{"compound": "ordered Sn₀.₇₅Ge₀.₂₅S₂", "space_group": "P2/m, #10", "system": "sheet, 2 layers", "method": "rev-vdW-DF2", "valence band maximum below the vacuum level [eV]": 6.76}
{"compound": "PdAu(001) slab", "space_group": "P2/m, #10", "system": "11.5 Å film", "method": "GGA-PBEsol", "remark": "doubtful", "density of electronic states g(E) within roughly 0.2 eV on either side of the Fermi level [states/eV per atom]": 0.802}